Calculated properties

## Ta2MgF12 (R-3, #148)
DFT (r2SCAN) results
density ρ: 4.94 g/cm^3
formation energy ΔEcp relative to the most competing phases: -40 meV atom⁻¹
cohesive energy: 5.46 eV per atom

## CoMn3MoN5 (Cmc21)
DFT (r2SCAN) results
density ρ: 6.74 g/cm^3
formation energy ΔEcp relative to the most competing phases: 49 meV atom⁻¹
cohesive energy: 4.84 eV per atom
density of states at the Fermi level: 0.28 per eV per atom